DFT results

FeSe (iron selenide) (Cmme), -1.2% (001) biaxial strain by DFT-LDA => density of states within about 0.4 eV of the Fermi energy 0.601 states/eV per atom, maximum site-projected spin moment 1.601 Bohr magnetons, strain energy per atom 2.320 meV per atom, ⟨σ∥⟩ (tension positive) -1.754 GPa